Cu at the Ni position (Cu_{Ni}) in L12 trinickel aluminide (sublattice concentration 1/24) was studied in r²SCAN, where its unit-cell parameter a equals 3.530 Å, its ⟨d⟩ from the doped site to its 12 NNs equals 2.510 Å and its relative change in volume per atom equals 0.286 %. Ca2NF (Fd-3m) was studied in HSE06, where its unit-cell parameter a equals 9.966 Å, its ρ equals 3.037 g/cc, its avg. NN distance r_NN equals 2.441 Å and its separation of the closest pair of atoms equals 2.386 Å. tetragonal TiPd14Sn (#123) was studied in r²SCAN, where its unit-cell parameter a equals 5.578 Å and its cell parameter along the c axis equals 7.794 Å. tetragonal Cs2TeCl4I2 (#139) was studied in r²SCAN, where its unit-cell parameter a equals 8.001 Å, its cell parameter along the c axis equals 10.61 Å, its ρ equals 3.859 g/cc, its avg. NN distance r_NN equals 2.939 Å and its average distance between Cs and its 12 nearest neighbours equals 3.928 Å. Within r2SCAN+rVV10, trigonal HfMo3Se2Te6 (#156) is found to have a unit-cell parameter a of 3.565 Å and a cell parameter along the c axis of 27.76 Å. La substituting for Ba in Ba2Nb5O9 (P4/mmm) (1 in 4) was studied in r²SCAN, where its unit-cell parameter a equals 4.184 Å, its cell parameter along the c axis equals 12.13 Å, its ⟨d⟩ from the doped site to its 12 NNs equals 2.857 Å and its relative change in volume per atom equals -0.719 %. Cd at the In position (Cd_{In}) in cubic MgZrIrIn (#216) (sublattice concentration 1/8) was studied in r²SCAN, where its unit-cell parameter a equals 6.597 Å, its ⟨d⟩ from the doped site to its 8 NNs equals 2.848 Å and its relative change in volume per atom equals 0.024 %. Within r²SCAN, tetragonal Ti2Pt9Ge (#123) is found to have a unit-cell parameter a of 3.920 Å and a cell parameter along the c axis of 11.82 Å.